{"compound": "Pd5Al", "space_group": "#123", "method": "MS1", "heat of formation [eV atom⁻¹]": -0.42}
{"compound": "Zr2Ta2Cu", "space_group": "#139", "method": "PBEsol", "heat of formation [eV atom⁻¹]": -0.02}
{"compound": "Mg2ZrRh4Ge", "space_group": "P4/mmm", "method": "rVV10", "heat of formation [eV atom⁻¹]": -0.69}
{"compound": "BaRh2O6", "space_group": "#162", "method": "HSE06", "heat of formation [eV atom⁻¹]": -1.06}
{"compound": "In4Ga3AlP8", "space_group": "#115", "method": "r2SCAN", "heat of formation [eV atom⁻¹]": -0.45}
{"compound": "HfZr2GeO8", "space_group": "C2/m", "method": "r2SCAN", "heat of formation [eV atom⁻¹]": -3.25}
{"compound": "LaHgAsO", "space_group": "#129", "method": "SevenNet-0 (machine-learned potential)", "heat of formation [eV atom⁻¹]": -1.65}
{"compound": "Ga4As3Sb", "space_group": "I-42m", "method": "PET-OMat-S (machine-learned potential)", "heat of formation [eV atom⁻¹]": -0.27}
{"compound": "TaIrCoAl", "space_group": "#160", "method": "AM05", "remark": "doubtful: it includes the strain energy of another functional's geometry", "heat of formation [eV atom⁻¹]": -0.58}
{"compound": "ScZrBi", "space_group": "#139", "method": "PET-OMAD-S (machine-learned potential)", "heat of formation [eV atom⁻¹]": -0.57}
{"compound": "HfTiN2O", "space_group": "#107", "method": "PBEsol", "heat of formation [eV atom⁻¹]": -2.17}
{"compound": "MnP-type NiSi", "space_group": "#62", "method": "BEEF-vdW", "heat of formation [eV atom⁻¹]": -0.45, "measured": "formation enthalpy -20.5 kcal/mol (298 K)"}
{"compound": "La6SnPbO4", "space_group": "Cmmm", "method": "HSE06", "heat of formation [eV atom⁻¹]": -2.28}
{"compound": "TiRh2", "space_group": "#65", "method": "PET-OMat-S (machine-learned potential)", "heat of formation [eV atom⁻¹]": -0.69}
{"compound": "Co4CdInGe4", "space_group": "#12", "method": "LDA", "remark": "doubtful: it includes the strain energy of another functional's geometry", "heat of formation [eV atom⁻¹]": -0.11}
{"compound": "BaCaSi4", "space_group": "#20", "method": "HSE06", "heat of formation [eV atom⁻¹]": -0.35}